We ran PBEsol on Y/P-codoped Hf0.5Zr0.5O2 in the antipolar Pbca phase, 9.38 cation% Y and 9.38 cation% P (fully relaxed, single Hf13Zr13Y3P3O64 SQS) (remark: not checked against measurements; a more distorted form of the stress-free monoclinic phase is lower) and found that its total energy difference with respect to the monoclinic polymorph is 53.8 meV per formula unit.

When antipolar orthorhombic (Pbca) ZrO2 with Si on 12.5% of the cation sites, with the dopants clustered on neighbouring sites (fully relaxed Zr28Si4O64 supercell) is calculated with r2SCAN+rVV10 (remark: not checked against measurements; the monoclinic phase is strongly distorted), the total energy difference with respect to the monoclinic polymorph is 76.6 meV per formula unit.

When ZrO2, tetragonal, S.G. P42/nmc, 37.5% of cation sites occupied by Sn (fully relaxed, single Zr20Sn12O64 SQS) is calculated with LDA (remark: the same calculation in r2SCAN+rVV10 missed its lab check; the monoclinic phase is strongly distorted), the total energy difference with respect to the monoclinic polymorph is 26.4 meV per formula unit.

We ran LDA on ZrO2, tetragonal, S.G. P42/nmc, 18.8% of cation sites occupied by Si (fully relaxed, single Zr26Si6O64 SQS) (remark: the same calculation in r2SCAN+rVV10 missed its lab check; the monoclinic phase is strongly distorted; a more distorted form of the stress-free monoclinic phase is lower; the tetragonal cell is distorted, and is tetragonal only on average) and found that its total energy difference with respect to the monoclinic polymorph is -52.5 meV per formula unit.